According to r2SCAN meta-GGA, tetragonal CaSnS2 (No. 123) (remark: doubtful) has an energy relative to the P21/m structure of -19.74 meV/atom.